{"compound": "Y5InSe4", "space_group": "I4/m", "system": "(001) surface, 8.7 Å film", "method": "HSE06", "ionization potential (IP) [eV]": 3.1}
{"compound": "In3GaSe3S", "space_group": "Pmc2_1, no. 26", "system": "sheet, 1 layer", "method": "vdW-DF2", "ionization potential (IP) [eV]": 6.2}
{"compound": "GeSbTe3", "space_group": "R-3, no. 148", "system": "sheet, 1 layer", "method": "LDA", "ionization potential (IP) [eV]": 5.2}
{"compound": "dimagnesium tricarbide", "space_group": "Pnnm, no. 58", "system": "(001) surface plane, 3.7 Å film", "method": "SCAN", "ionization potential (IP) [eV]": 4.0}
{"compound": "SrMgBiI", "space_group": "R-3m, no. 166", "system": "sheet, 1 layer", "method": "r²SCAN+D3(BJ)", "ionization potential (IP) [eV]": 5.2}
{"compound": "K3F2Br", "space_group": "Immm", "system": "(100) surface, 10.7 Å film", "method": "PBEsol", "ionization potential (IP) [eV]": 4.9}
{"compound": "Cs2AuMnBr6", "space_group": "I4/mmm, no. 139", "system": "(100) surface plane, 3.9 Å film", "method": "HSE06", "ionization potential (IP) [eV]": 6.7}
{"compound": "TiMoGe4", "space_group": "F222, no. 22", "system": "(110) surface plane, 8.5 Å film", "method": "PBEsol", "ionization potential (IP) [eV]": 4.1}
{"compound": "Y2Ge3N4O3", "system": "(100) film, about 8 Å thick (on the ordered crystal's own axes), with As for the outermost N", "method": "LDA", "ionization potential (IP) [eV]": 5.6}
{"compound": "inverse perovskite Sr3GeO", "space_group": "Pnma, no. 62", "system": "(100) surface plane, 7.1 Å film", "method": "PBEsol", "ionization potential (IP) [eV]": 2.0}
{"compound": "Al2PAs", "space_group": "Pca2_1, no. 29", "system": "(100) surface plane, 6.8 Å film", "method": "mTASK", "ionization potential (IP) [eV]": 6.0}
{"compound": "CsBF4", "space_group": "Pnma", "system": "(001) surface, 11.5 Å film", "method": "PBEsol", "ionization potential (IP) [eV]": 8.5}
{"compound": "ZnIn2GeN4", "space_group": "I-42m", "system": "(100) surface, 4.8 Å film", "method": "HISS", "ionization potential (IP) [eV]": 6.6}
{"compound": "barium vanadium trisulfide", "space_group": "C222_1, no. 20", "system": "(110) surface plane, 17.2 Å film", "method": "r²SCAN", "remark": "doubtful: the result may have an error that comes from the set-up or the analysis", "ionization potential (IP) [eV]": 3.9}
{"compound": "Ga4GeSb2Te", "space_group": "I-42m, no. 121", "system": "(100) surface plane, 9.0 Å film", "method": "LDA", "ionization potential (IP) [eV]": 4.4}
{"compound": "HfGeO4", "space_group": "Cmmm", "system": "(010) surface, 9.9 Å film", "method": "PBEsol", "ionization potential (IP) [eV]": 7.0}
{"compound": "KLiBr2", "space_group": "Cmcm, no. 63", "system": "(010) surface plane, 7.2 Å film", "method": "PBEsol", "ionization potential (IP) [eV]": 6.6}
{"compound": "RbZnP", "space_group": "P6_3/mmc, no. 194", "system": "(11-20) surface plane, 8.1 Å film", "method": "r²SCAN+D4", "ionization potential (IP) [eV]": 3.6}
{"compound": "Sr2CuGaO3S", "space_group": "P4/nmm, no. 129", "system": "(100) surface plane, 9.6 Å film", "method": "r²SCAN", "ionization potential (IP) [eV]": 3.1}
{"compound": "HfSn2S3Se3", "system": "Pb incorporated on the Sn sublattice (next to 4 S and 2 Se) in a sheet, 10% Pb", "method": "PBEsol", "ionization potential (IP) [eV]": 6.0}
{"compound": "In2TeS", "system": "P incorporated on the S sublattice in a sheet, 1 in 9", "method": "HSE06", "remark": "doubtful", "ionization potential (IP) [eV]": 6.1}
{"compound": "Ba3Cu2O5", "space_group": "Immm, no. 71", "system": "(010) surface plane, 6.1 Å film", "method": "BEEF-vdW", "ionization potential (IP) [eV]": 3.5}
{"compound": "Sc2Ga3AlN6", "space_group": "Cmmm, no. 65", "system": "(010) surface plane, 19.2 Å film", "method": "sX-LDA", "ionization potential (IP) [eV]": 4.3}
{"compound": "Co2Ge3O8", "space_group": "C2/m, no. 12", "system": "(110) surface plane, 14.7 Å film", "method": "PBEsol", "ionization potential (IP) [eV]": 5.6}
{"compound": "CdGaSbSe", "space_group": "R3m, no. 160", "system": "(11-20) surface plane, 10.8 Å film", "method": "HISS+SOC", "ionization potential (IP) [eV]": 5.5}
{"compound": "Ge2SeTe", "space_group": "Cm", "system": "(010) surface, 10.1 Å film", "method": "PBEsol", "ionization potential (IP) [eV]": 4.7}
{"compound": "MgCdZn3Te5", "space_group": "Cm, no. 8", "system": "(010) surface plane, 8.8 Å film", "method": "HISS+SOC", "ionization potential (IP) [eV]": 6.0}
{"compound": "LiZrRhSn", "space_group": "F-43m", "system": "(110) surface, 4.5 Å film", "method": "r²SCAN", "ionization potential (IP) [eV]": 3.1}
{"compound": "Mn3PtS8", "space_group": "R-3m, no. 166", "system": "sheet, 2 layers", "method": "HSE06", "ionization potential (IP) [eV]": 6.2}
{"compound": "Sc2PAs", "space_group": "R-3m, no. 166", "system": "(11-20) surface plane, 3.8 Å film", "method": "r²SCAN+D3(BJ)+SOC", "ionization potential (IP) [eV]": 4.9}
{"compound": "KRhSe2", "space_group": "R3m, no. 160", "system": "(11-20) surface plane, 5.7 Å film", "method": "mBEEF", "ionization potential (IP) [eV]": 3.8}
{"compound": "Cd2ZnSe3", "space_group": "Cmc2_1, no. 36", "system": "(110) surface plane, 12.3 Å film", "method": "GAM", "ionization potential (IP) [eV]": 5.7}